Relaxed structures from a DFT study of EtSH adsorbed on bare β-Si3N4(10-10)

They can include metastable forms and reference structures, such as a clean host or a free molecule. Learned potentials proposed many of the starting structures, and made any amorphous part.

A slab (C2H18N48SSi36), relaxed in r2SCAN+rVV10 with the first 48 atoms held:
105
Lattice="11.5584 0 0 -1.5723 11.451 0 0 0 27" pbc="T T F"
H 10.957 0.417 5
H 8.768 2.325 5
H 6.58 4.234 5
H 4.391 6.143 5
H 2.203 8.051 5
H 0.014 9.96 5
H 4.838 0.961 6.159
H 2.649 2.869 6.159
H 0.461 4.778 6.159
H 9.831 6.686 6.159
H 7.642 8.595 6.159
H 5.454 10.504 6.159
Si 10.872 0.317 6.477
Si 8.683 2.225 6.477
Si 6.495 4.134 6.477
Si 4.306 6.042 6.477
Si 2.118 7.951 6.477
Si -0.071 9.859 6.477
N 5.232 0.477 6.955
N 9.247 0.663 6.975
N 3.044 2.386 6.955
N 7.058 2.571 6.975
N 0.855 4.294 6.955
N 4.87 4.48 6.975
N 10.225 6.203 6.955
N 2.681 6.388 6.975
N 8.037 8.111 6.955
N 0.493 8.297 6.975
N 5.848 10.02 6.955
N 9.863 10.205 6.975
N 0.355 1.511 7.179
N 9.725 3.42 7.179
N 7.536 5.328 7.179
N 5.348 7.237 7.179
N 3.159 9.145 7.179
N 0.971 11.054 7.179
Si 1.998 1.187 7.629
Si -0.191 3.095 7.629
Si 9.18 5.003 7.629
Si 6.991 6.912 7.629
Si 4.803 8.82 7.629
Si 2.614 10.729 7.629
Si 6.138 1.516 7.997
Si 3.95 3.425 7.997
Si 1.761 5.333 7.997
Si -0.427 7.242 7.997
Si 8.943 9.15 7.997
Si 6.754 11.059 7.997
N 7.273 0.602 8.906
N 5.065 2.515 8.907
N 2.9 4.424 8.907
N 0.692 6.339 8.907
N 10.076 8.237 8.906
N 7.868 10.151 8.907
N -0.007 3.279 9.338
N 7.144 7.059 9.361
N 2.763 10.876 9.361
N 1.974 1.136 9.464
N 9.155 4.954 9.465
N 4.777 8.768 9.471
Si 3.461 0.561 10.396
Si 1.17 2.527 10.388
Si 10.644 4.349 10.387
Si 8.382 6.348 10.396
Si 6.275 8.195 10.398
Si 4.005 10.173 10.398
Si 7.407 0.752 10.656
Si 5.219 2.636 10.653
Si 2.999 4.561 10.653
Si 0.831 6.453 10.652
Si 10.181 8.39 10.652
Si 8.014 10.301 10.656
Si 8.097 3.718 10.806
Si 3.702 7.542 10.822
Si -0.685 11.377 10.8
N 6.976 2.47 10.872
N 2.592 6.283 10.88
N 9.776 10.107 10.875
N 9.105 0.496 11.049
N 4.717 4.299 11.019
N 0.34 8.118 11.018
N 0.201 1.368 11.326
N 9.623 3.239 11.331
N 7.401 5.174 11.349
Si 5.784 5.505 11.282
Si 1.402 9.329 11.276
N 0.852 10.883 11.345
N 4.263 1.55 11.384
N 2.05 3.46 11.379
N -0.114 5.351 11.377
N 5.24 7.063 11.354
N 9.253 7.279 11.383
N 3.019 8.999 11.355
N 7.083 9.183 11.379
N 4.872 11.11 11.376
Si 10.128 1.662 11.644
H 0.478 3.07 13.312
H 10.146 4.708 13.631
S 10.093 1.733 13.935
H 10.842 0.626 14.112
C -0.164 3.031 14.197
C 10.724 4.357 14.484
H -0.047 5.096 14.639
H 0.414 2.662 15.044
H 10.1 4.314 15.378

A slab (C2H18N48SSi36), relaxed in r2SCAN+rVV10 with the first 48 atoms held:
105
Lattice="11.5584 0 0 -1.5723 11.451 0 0 0 27" pbc="T T F"
H 10.957 0.417 5
H 8.768 2.325 5
H 6.58 4.234 5
H 4.391 6.143 5
H 2.203 8.051 5
H 0.014 9.96 5
H 4.838 0.961 6.159
H 2.649 2.869 6.159
H 0.461 4.778 6.159
H 9.831 6.686 6.159
H 7.642 8.595 6.159
H 5.454 10.504 6.159
Si 10.872 0.317 6.477
Si 8.683 2.225 6.477
Si 6.495 4.134 6.477
Si 4.306 6.042 6.477
Si 2.118 7.951 6.477
Si -0.071 9.859 6.477
N 5.232 0.477 6.955
N 9.247 0.663 6.975
N 3.044 2.386 6.955
N 7.058 2.571 6.975
N 0.855 4.294 6.955
N 4.87 4.48 6.975
N 10.225 6.203 6.955
N 2.681 6.388 6.975
N 8.037 8.111 6.955
N 0.493 8.297 6.975
N 5.848 10.02 6.955
N 9.863 10.205 6.975
N 0.355 1.511 7.179
N 9.725 3.42 7.179
N 7.536 5.328 7.179
N 5.348 7.237 7.179
N 3.159 9.145 7.179
N 0.971 11.054 7.179
Si 1.998 1.187 7.629
Si -0.191 3.095 7.629
Si 9.18 5.003 7.629
Si 6.991 6.912 7.629
Si 4.803 8.82 7.629
Si 2.614 10.729 7.629
Si 6.138 1.516 7.997
Si 3.95 3.425 7.997
Si 1.761 5.333 7.997
Si -0.427 7.242 7.997
Si 8.943 9.15 7.997
Si 6.754 11.059 7.997
N 7.272 0.604 8.905
N 5.062 2.515 8.905
N 2.895 4.418 8.905
N 0.687 6.332 8.907
N 10.082 8.241 8.907
N 7.875 10.158 8.905
N 7.173 7.096 9.34
N -0.041 3.243 9.362
N 2.767 10.877 9.362
N 1.973 1.135 9.472
N 9.153 4.951 9.466
N 4.779 8.77 9.467
Si 3.472 0.564 10.4
Si 1.202 2.541 10.399
Si 10.644 4.38 10.397
Si 8.352 6.349 10.392
Si 6.265 8.165 10.39
Si 4.007 10.165 10.398
Si 7.377 0.76 10.65
Si 8.014 10.274 10.649
Si 5.211 2.669 10.651
Si 3.03 4.571 10.653
Si 0.844 6.456 10.654
Si 10.181 8.38 10.653
Si 8.073 3.747 10.791
Si 3.723 7.535 10.821
Si -0.673 11.361 10.823
N 6.973 2.477 10.871
N 2.6 6.287 10.874
N 9.776 10.103 10.878
N 9.095 0.488 11.014
N 4.729 4.315 11.037
N 0.342 8.119 11.018
Si 10.157 1.698 11.277
N 9.607 3.252 11.347
N 7.386 5.187 11.326
N 5.25 7.055 11.345
Si 1.409 9.324 11.282
N 0.216 1.367 11.357
N 4.278 1.555 11.38
N 2.068 3.48 11.377
N -0.114 5.37 11.385
N 9.234 7.281 11.381
N 3.025 8.993 11.353
N 7.064 9.177 11.371
N 0.865 10.883 11.356
N 4.873 11.104 11.381
Si 5.754 5.475 11.64
H 6.983 8.028 13.397
H 8.028 5.78 13.696
S 5.671 5.338 13.932
H 6.028 4.038 13.979
C 7.277 6.118 14.41
C 7.133 7.625 14.402
H 8.071 8.045 14.768
H 6.326 7.96 15.056
H 7.486 5.718 15.403

A slab (C2H18N48SSi36), relaxed in r2SCAN+rVV10 with the first 48 atoms held:
105
Lattice="11.5584 0 0 -1.5723 11.451 0 0 0 27" pbc="T T F"
H 10.957 0.417 5
H 8.768 2.325 5
H 6.58 4.234 5
H 4.391 6.143 5
H 2.203 8.051 5
H 0.014 9.96 5
H 4.838 0.961 6.159
H 2.649 2.869 6.159
H 0.461 4.778 6.159
H 9.831 6.686 6.159
H 7.642 8.595 6.159
H 5.454 10.504 6.159
Si 10.872 0.317 6.477
Si 8.683 2.225 6.477
Si 6.495 4.134 6.477
Si 4.306 6.042 6.477
Si 2.118 7.951 6.477
Si -0.071 9.859 6.477
N 5.232 0.477 6.955
N 9.247 0.663 6.975
N 3.044 2.386 6.955
N 7.058 2.571 6.975
N 0.855 4.294 6.955
N 4.87 4.48 6.975
N 10.225 6.203 6.955
N 2.681 6.388 6.975
N 8.037 8.111 6.955
N 0.493 8.297 6.975
N 5.848 10.02 6.955
N 9.863 10.205 6.975
N 0.355 1.511 7.179
N 9.725 3.42 7.179
N 7.536 5.328 7.179
N 5.348 7.237 7.179
N 3.159 9.145 7.179
N 0.971 11.054 7.179
Si 1.998 1.187 7.629
Si -0.191 3.095 7.629
Si 9.18 5.003 7.629
Si 6.991 6.912 7.629
Si 4.803 8.82 7.629
Si 2.614 10.729 7.629
Si 6.138 1.516 7.997
Si 3.95 3.425 7.997
Si 1.761 5.333 7.997
Si -0.427 7.242 7.997
Si 8.943 9.15 7.997
Si 6.754 11.059 7.997
N 7.278 0.608 8.907
N 5.067 2.521 8.908
N 2.894 4.419 8.906
N 0.686 6.334 8.909
N 10.078 8.236 8.905
N 7.87 10.15 8.906
N 2.801 10.913 9.338
N -0.039 3.241 9.361
N 7.141 7.059 9.361
N 1.971 1.137 9.463
N 9.152 4.951 9.471
N 4.781 8.772 9.463
Si 3.463 0.529 10.384
Si 1.2 2.531 10.396
Si 10.649 4.378 10.398
Si 8.38 6.356 10.398
Si 6.264 8.195 10.395
Si 3.978 10.16 10.388
Si 7.375 0.745 10.652
Si 5.206 2.634 10.653
Si 2.998 4.573 10.653
Si 0.832 6.483 10.661
Si 10.211 8.386 10.655
Si 8.023 10.27 10.652
Si 8.078 3.724 10.823
Si 3.69 7.557 10.812
Si -0.657 11.352 10.791
N 6.968 2.466 10.881
N 2.593 6.288 10.876
N 9.78 10.104 10.872
N 9.093 0.482 11.018
N 4.716 4.299 11.02
N 0.349 8.129 11.055
N 0.219 1.354 11.347
Si 10.161 1.687 11.278
Si 5.777 5.51 11.28
N 5.23 7.065 11.345
N 3.008 9.004 11.33
N 0.866 10.867 11.316
N 4.259 1.532 11.379
N 9.616 3.244 11.353
N 2.071 3.46 11.384
N 7.395 5.182 11.356
N -0.101 5.363 11.38
N 9.248 7.294 11.376
N 7.067 9.184 11.383
N 4.853 11.097 11.379
Si 1.376 9.294 11.643
H 3.088 10.963 13.24
H 2.543 0.823 13.574
S 1.506 9.28 13.928
C 2.487 10.844 14.148
H 0.277 9.767 14.194
C 3.191 0.6 14.419
H 3.846 1.464 14.537
H 3.157 10.611 14.975
H 2.601 0.482 15.331

A slab (C2H18N48SSi36), relaxed in r2SCAN+rVV10 with the first 48 atoms held:
105
Lattice="11.5584 0 0 -1.5723 11.451 0 0 0 27" pbc="T T F"
H 10.957 0.417 5
H 8.768 2.325 5
H 6.58 4.234 5
H 4.391 6.143 5
H 2.203 8.051 5
H 0.014 9.96 5
H 4.838 0.961 6.159
H 2.649 2.869 6.159
H 0.461 4.778 6.159
H 9.831 6.686 6.159
H 7.642 8.595 6.159
H 5.454 10.504 6.159
Si 10.872 0.317 6.477
Si 8.683 2.225 6.477
Si 6.495 4.134 6.477
Si 4.306 6.042 6.477
Si 2.118 7.951 6.477
Si -0.071 9.859 6.477
N 5.232 0.477 6.955
N 9.247 0.663 6.975
N 3.044 2.386 6.955
N 7.058 2.571 6.975
N 0.855 4.294 6.955
N 4.87 4.48 6.975
N 10.225 6.203 6.955
N 2.681 6.388 6.975
N 8.037 8.111 6.955
N 0.493 8.297 6.975
N 5.848 10.02 6.955
N 9.863 10.205 6.975
N 0.355 1.511 7.179
N 9.725 3.42 7.179
N 7.536 5.328 7.179
N 5.348 7.237 7.179
N 3.159 9.145 7.179
N 0.971 11.054 7.179
Si 1.998 1.187 7.629
Si -0.191 3.095 7.629
Si 9.18 5.003 7.629
Si 6.991 6.912 7.629
Si 4.803 8.82 7.629
Si 2.614 10.729 7.629
Si 6.138 1.516 7.997
Si 3.95 3.425 7.997
Si 1.761 5.333 7.997
Si -0.427 7.242 7.997
Si 8.943 9.15 7.997
Si 6.754 11.059 7.997
N 7.278 0.608 8.906
N 5.066 2.52 8.909
N 2.895 4.419 8.905
N 0.686 6.334 8.909
N 10.079 8.237 8.906
N 7.869 10.149 8.907
N 2.8 10.914 9.338
N -0.04 3.241 9.361
N 7.142 7.06 9.36
N 1.972 1.137 9.463
N 9.152 4.951 9.471
N 4.781 8.771 9.463
Si 3.461 0.529 10.385
Si 1.2 2.531 10.396
Si 10.649 4.378 10.397
Si 8.381 6.355 10.398
Si 6.266 8.194 10.395
Si 3.978 10.161 10.387
Si 7.376 0.744 10.652
Si 5.205 2.634 10.655
Si 2.998 4.574 10.652
Si 0.832 6.482 10.661
Si 10.211 8.386 10.656
Si 8.023 10.269 10.653
Si 8.077 3.724 10.823
Si 3.692 7.556 10.803
Si -0.658 11.352 10.796
N 6.967 2.465 10.882
N 2.594 6.288 10.873
N 9.779 10.103 10.873
N 9.094 0.481 11.018
N 4.716 4.298 11.019
N 0.349 8.129 11.058
N 0.218 1.355 11.346
Si 10.161 1.688 11.275
Si 5.777 5.51 11.281
N 5.23 7.065 11.344
N 3.01 9.002 11.325
N 0.865 10.866 11.319
N 4.257 1.531 11.38
N 9.615 3.245 11.352
N 2.069 3.463 11.381
N 7.395 5.181 11.356
N -0.102 5.364 11.38
N 9.247 7.294 11.376
N 7.067 9.183 11.385
N 4.858 11.093 11.378
Si 1.378 9.293 11.643
H 3.892 0.08 13.353
H 3.623 10.382 13.615
S 1.555 9.307 13.932
C 2.688 10.76 14.035
H 0.389 9.927 14.208
H 5.114 0.62 15.463
C 2.829 11.245 15.461
H 3.457 0.169 15.856
H 3.205 10.467 16.125
